Compound, System, Theory, Remark, Quadrupole coupling C_Q of ¹⁷O [MHz]
amorphous ternary oxide containing indium and gallium in a mole ratio of 1 to 5, "O atom (bonded to 2 In and 2 Ga; 3.20 Å from the defect) at interstitial H (charge +1; as a hydroxyl; nearest metals Ga at 2.5 Å, Ga at 2.6 Å, In at 2.8 Å, Ga at 2.8 Å and Ga at 2.8 Å)", LAK on r²SCAN geometries, such values missed their lab check; a learned potential made the glass; includes a lasting rearrangement of the glass, 1.91